At the PBE level, a (10-10)-oriented surface of sudburyite (palladium monoantimonide) (space group P63/mmc) (film thickness 3.5 Å) shows a surface energy of 0.64 J/m2.